Simulation summary

Q: What does r²SCAN+SOC give for CuAlSeS (space group Cc)?
A: The enthalpy of mixing ΔH_mix from the I-42d end members CuAlSe2 and CuAlS2 is 5.260 meV/atom.